DFT results

Calculations on C₆H₈I₄Hg₂N₂ (space group P1̄, triclinic) with rVV10 yield a lowest optical-branch frequency at the BZ center (negative for an imaginary mode) of 15.44 1/cm.
With LDA, we obtain for Ba2RuCoO6 (space group Fm-3m) (remark: doubtful: it includes the strain energy of another functional's geometry) a heat of formation of -2.22 eV per atom.
With GGA-PBEsol, we obtain for CaZnSe₂ (space group I4̄2d, tetragonal) a mean atomic volume of 24.6 Å^3/atom.
With PET-OMat-S (machine-learned potential), we obtain for Fe₂Ir₄Au₃ (space group C2/m, monoclinic) a Hill shear modulus of 71.49 GPa, an E_VRH of 165.2 GPa, a Hill-averaged Poisson ratio of 0.155, an isotropic aggregate V_P of 3.124 km/s, a shear sound speed (polycrystalline) of 1.996 km/s and a Θ_D (elastic) of 264.0 K.